DFT results

Calculations on electrons in NdBr3 in Cmcm with hybrid DFT (HSE06) yield a S (300 K, doping 1e+18 cm⁻³) of -500 μV K⁻¹, a S (300 K, doping 1e+19 cm⁻³) of -304 μV K⁻¹, a S (300 K, doping 1e+20 cm⁻³) of -126 μV K⁻¹ and a S (300 K, doping 1e+21 cm⁻³) of -35 μV K⁻¹.

Calculations on holes in CuHgInTe3 in Cm with HSE06 + SOC yield a S (300 K, doping 1e+18 cm⁻³) of 389 μV K⁻¹, a S (300 K, doping 1e+19 cm⁻³) of 209 μV K⁻¹, a S (300 K, doping 1e+20 cm⁻³) of 86 μV K⁻¹ and a S (300 K, doping 1e+21 cm⁻³) of 31 μV K⁻¹.

Calculations on holes in Ba1 Cd1 Ge1 in P6$_3$/mmc with r2SCAN + SOC (remark: The undoped crystal's own electrons and holes change the coefficient by 10 μV/K or more up to 10²⁰ per cm³ at 300 K, up to 10²⁰ at 600 K and up to 10²⁰ at 900 K, and the second set's often at heavier doping and lower temperature too. Those values, of which some even have their sign reversed, hang on the overlap, and on giving electrons and holes the same relaxation time. r2SCAN can close a real gap. HSE06 gives these bands no gap) yield a S (300 K, doping 1e+18 cm⁻³) of -8 μV K⁻¹, a S (300 K, doping 1e+19 cm⁻³) of -7 μV K⁻¹, a S (300 K, doping 1e+20 cm⁻³) of 6 μV K⁻¹ and a S (300 K, doping 1e+21 cm⁻³) of 13 μV K⁻¹.

Calculations on holes in Au7 Rb3 in Cmmm with HSE06 + SOC yield a S (300 K, doping 1e+18 cm⁻³) of -2 μV K⁻¹, a S (300 K, doping 1e+19 cm⁻³) of -2 μV K⁻¹, a S (300 K, doping 1e+20 cm⁻³) of -2 μV K⁻¹ and a S (300 K, doping 1e+21 cm⁻³) of -2 μV K⁻¹.